Simulation summary

PBE+D3 predicts that In4Te2SeS in P3m1 (-1% uniaxial strain along [11-20]) has a volume of 32.4 Å³/atom.